First-principles data

Crystal	Symmetry	Theory	Result
Ba2InAsO	P21/m	r2SCAN+rVV10	me* (DOS) 0.48 m_e; 300 K effective density of conduction-band states NC 8.2e+18 cm^-3; energy separation between the two lowest conduction bands 0.30 eV; valence-band hole effective mass 1.6 m_e; effective hole mass for density of states calculations 3.2 m_e; valence band effective density of states Nv at 300 K 1.4e+20 cm^-3
Cd2 O6 Pa1 V1	R3, rhombohedral	r²SCAN	me* (DOS) 0.53 m_e; 300 K effective density of conduction-band states NC 9.7e+18 cm^-3; ΔE to next CB (same spin) 0.22 eV; energy of the opposite-spin conduction band minimum above the CBM 0.14 eV; valence-band hole effective mass 3.7 m_e; effective hole mass for density of states calculations 4.7 m_e